First-principles data

band alignment in G0W0 (on r2SCAN's bands) gives the (010) InCrNbO7 surface (Pca21, no. 29) an ionisation energy by G0W0 of 9.72 eV and an electron affinity by G0W0 at the most stable face of 6.00 eV.
band alignment in G0W0 (on r2SCAN's bands) gives the (10-2) Tl4Al2SiTe2S5 surface (P-1, no. 2) an ionisation energy by G0W0 of 5.06 eV and an electron affinity by G0W0 at the most stable face of 3.48 eV.
band alignment in G0W0 (on r2SCAN's bands) gives the (001) face of NbO(AsO4) (P4/n, no. 85) an ionisation energy by G0W0 of 10.74 eV and an electron affinity by G0W0 at the most stable face of 5.39 eV.
band alignment in G0W0 (on r2SCAN's bands) predicts that the (100) NaPrTe2 surface (Fd-3m, no. 227) (remark: 4f levels left out) has an ionisation energy by G0W0 of 5.84 eV and an electron affinity by G0W0 at the most stable face of 3.58 eV.
band alignment in G0W0 (on r2SCAN's bands) predicts that the (010) surface of BiGaHf2Ti4O16 (P-1) has an ionisation energy by G0W0 of 8.98 eV and an electron affinity by G0W0 at the most stable face of 5.28 eV.
band alignment in G0W0 (on r2SCAN's bands) gives the (001) LiScU2O4Cl8 surface (P-1, no. 2) an ionisation energy by G0W0 of 9.46 eV and an electron affinity by G0W0 of 4.49 eV.
band alignment in G0W0 (on r2SCAN's bands) predicts that the (001) HgCdZn(SH)S2Cl surface (P21/m, no. 11) has an ionisation energy by G0W0 of 8.13 eV and an electron affinity by G0W0 of 5.26 eV.
band alignment in G0W0 (on r2SCAN's bands) gives the (001) surface of GaOF (Pmmn) an ionisation energy by G0W0 of 9.84 eV and an electron affinity by G0W0 at the most stable face of 4.04 eV.
band alignment in G0W0 (on r2SCAN's bands) gives the (100) BiGa3O6F2 surface (Cmmm, no. 65) an ionisation energy by G0W0 of 9.23 eV and an electron affinity by G0W0 at the most stable face of 6.78 eV.
band alignment in G0W0 (on r2SCAN's bands) predicts that the (0001) surface of PtSb2(PO4)2(P2O7)2 (R-3) has an ionisation energy by G0W0 of 12.01 eV and an electron affinity by G0W0 at the most stable face of 8.18 eV.
G₀W₀@r2SCAN, with the vacuum from r2SCAN gives the (11-20) GaAl3O6 surface (R3, no. 146) an ionisation energy by G0W0 of 10.40 eV and an electron affinity by G0W0 of 2.27 eV.
band alignment in G0W0 (on r2SCAN's bands) predicts that the (001) Ti12GeW2O32 surface (C2, no. 5) has an ionisation energy by G0W0 of 9.69 eV and an electron affinity by G0W0 at the most stable face of 7.19 eV.
band alignment in G0W0 (on r2SCAN's bands) gives the (10-10) surface of GaAl3N4 (P63mc) (against: CdTe) an ionisation energy by G0W0 of 7.46 eV, an electron affinity by G0W0 of 2.08 eV, a barrier for electrons from CdTe by G0W0 at the most stable face of 2.41 eV, a barrier for holes from CdTe by G0W0 at the most stable face of 1.17 eV and a limiting barrier from CdTe by G0W0 of 1.17 eV.
band alignment in G0W0 (on r2SCAN's bands) predicts that the (110) surface of CsGaTe2 (I4/mcm) (remark: about 1.3 eV more on a face of like energy) has an ionisation energy by G0W0 of 3.89 eV and an electron affinity by G0W0 at the most stable face of 1.64 eV.
G₀W₀@r2SCAN, with the vacuum from r2SCAN gives the (0001) surface of PbCd7Cl12F6 (P312) an ionisation energy by G0W0 of 9.91 eV and an electron affinity by G0W0 of 5.86 eV.
band alignment in G0W0 (on r2SCAN's bands) predicts that the (10-14) BaCaTe2 surface (R-3m, no. 166) has an ionisation energy by G0W0 of 5.57 eV and an electron affinity by G0W0 at the most stable face of 2.64 eV.
band alignment in G0W0 (on r2SCAN's bands) predicts that the (2-1-12) surface of InSiAsO6 (P312) (remark: about 0.7 eV less on a face of like energy) has an ionisation energy by G0W0 of 9.91 eV and an electron affinity by G0W0 at the most stable face of 4.41 eV.
band alignment in G0W0 (on r2SCAN's bands) predicts that the (010) BaSr2As2S6 surface (Cc, no. 9) (against: CdTe) has an ionisation energy by G0W0 of 5.72 eV, an electron affinity by G0W0 of 2.28 eV, a barrier for electrons from CdTe by G0W0 at the most stable face of 2.20 eV, a barrier for holes from CdTe by G0W0 at the most stable face of -0.56 eV and a limiting barrier from CdTe by G0W0 of -0.56 eV.
band alignment in G0W0 (on r2SCAN's bands) predicts that the (001) surface of LiAl2SbTe2 (I-4m2) has an ionisation energy by G0W0 of 4.85 eV and an electron affinity by G0W0 at the most stable face of 2.36 eV.
band alignment in G0W0 (on r2SCAN's bands) predicts that the (10-14) surface of Ba2TeS (R-3m) has an ionisation energy by G0W0 of 5.38 eV and an electron affinity by G0W0 at the most stable face of 2.30 eV.
band alignment in G0W0 (on r2SCAN's bands) predicts that the (0001) WSeS surface (P-3m1, no. 164) (remark: about 0.7 eV more on a face of like energy) has an ionisation energy by G0W0 of 4.68 eV and an electron affinity by G0W0 of 3.69 eV.
When GaS (P63/mmc) is measured, the ionisation energy is 6.5 eV. band alignment in G0W0 (on r2SCAN's bands) gives the (0001) beta-GaS surface (P63/mmc, no. 194) an ionisation energy by G0W0 of 6.72 eV and an electron affinity by G0W0 at the most stable face of 3.95 eV.
band alignment in G0W0 (on r2SCAN's bands) predicts that the (100) surface of Zn9O8(OH)F (Pm) has an ionisation energy by G0W0 of 9.48 eV and an electron affinity by G0W0 of 6.38 eV.
band alignment in G0W0 (on r2SCAN's bands) gives the (0001) In2Ga2V2O11 surface (P321, no. 150) an ionisation energy by G0W0 of 10.41 eV and an electron affinity by G0W0 at the most stable face of 5.31 eV.